First-principles data

Crystal  Space group  System  Method  Remark  Result  expt.
La2Sr2O5  Cmce  (001) surface plane, 10.2 Å film  vdW-DF-C09  doubtful: it includes the strain energy of another functional's geometry  E_surf 1.72 J/m2  -
Sc6Ga2O  Fm-3m  neutral Sc-on-Ga antisite, 36-atom cell  DFT-r2SCAN  -  density of electronic states g(E) within roughly 0.4 eV on either side of the Fermi level 0.934 states/eV per atom  -
BiO2  P-1  Ru_Bi defect (6-fold site), 1 in 12  DFT-r2SCAN  -  lattice constant a 5.104 angstrom; b-axis length 5.578 angstrom; lattice parameter c 6.699 angstrom; average of the 6 shortest interatomic distances from the doping site 1.960 angstrom; relative change in volume per atom -2.111 %  -
rhombohedral AlBiO3  -  Ta_Al defect, 1 in 8  DFT-PBEsol  doubtful: the cell may not be fully relaxed  energy of substitution 2.87 eV  -
AlHgCsF6  P312  neutral H_i defect, 27-atom cell  r²SCAN+D3(BJ)-ATM  -  total spin magnetic moment of the cell 1 Bohr magnetons; largest local spin magnetic moment μ_spin 0.309 Bohr magnetons  -
Fr2NaTlCl6  Fm-3m  -  DFT-HSE06  -  formation energy -1.57 eV per atom  -
GaIn3PAs3  P3m1  (11-20) surface plane, 8.4 Å film  DFT-r2SCAN  -  E_surf 0.52 J/m2  -
Mg2Y2Pd8Sn3Pb  Cm  -  SevenNet-0 (machine-learned potential)  -  formation energy -0.71 eV per atom  -
GaAlBaSe4  Ama2  -  DFT-PBEsol  -  static k value 9.5  -
Sn7CdO8  Pmm2  neutral V_Sn defect (site 3 of 4), 32-atom cell, from the pure elements  DFT-r2SCAN  doubtful: it includes the strain energy of another functional's geometry  energy of formation 1.94 eV  -
FeAl3Si2  Pbcn  -  DFT-HSE06  doubtful: it includes the strain energy of another functional's geometry  formation energy -0.05 eV per atom  -
CdAt2  R-3m  isolated sheet, 4 layers  rVV10  -  ionisation energy 5.84 eV  -
MgIrPtZn  F-43m  -  DFT-r2SCAN  -  lattice constant a 6.112 angstrom  -
InSe2  -  neutral V_In defect in a sheet, 24-atom cell  MS0  doubtful  work function φ 5.50 eV  -
Ni2PtFeMn2  P4mm  -  PET-OMat-S (machine-learned potential)  -  C44 99.48 GPa; Poisson's ratio (Voigt–Reuss–Hill average) 0.336; polycrystalline P-wave velocity 5.034 km s⁻¹; aggregate shear-wave velocity VS 2.502 km s⁻¹; θD^el 356.8 K  -
VO2  C2/m  -  DFT-r2SCAN  -  formation energy -2.59 eV per atom  V2O4 (lenoblite): formation enthalpy -1435 kJ/mol, or -2.479 eV/atom (298 K)